Calculated properties

formula & symmetry & functional & mean atomic volume [Å3/atom] \\
\hline
lithium gold fluoride LiAuF2 & R-3m & r2SCAN meta-GGA & 11.9 \\
Lu2O2Cl5 & Cmmm & LDA+U & 22.5 \\
BaGeAs2O8 & C2/m & HSE06 hybrid DFT & 14.2 \\
D0a TiCu3 & - & EAM (force field) & 13.3 \\